Calculated properties

We ran r²SCAN+D3(BJ)-ATM on the In<sub>Ga</sub> defect in GaAl<sub>3</sub>PAs<sub>3</sub> (space group Pmm2, #25) (1 in 4) and found that its energy of substitution is 0.2 eV.